With r2SCAN+rVV10, we obtain for a single W adatom on monolayer h-BN under 1.5% of biaxial tension (remark: functionals disagree on its spin) a nearest-neighbor B distance at the saddle point of the minimum-barrier hop of 2.71 angstrom, a height above the topmost atom of the clean surface at the saddle point of the lowest-barrier hop of 2.75 angstrom, a Bader charge in the transition state (TS) of the easiest hop of 0.10 e and a size of the adatom's Hirshfeld spin moment at the activated state of the easiest hop of 5.54 Bohr magnetons.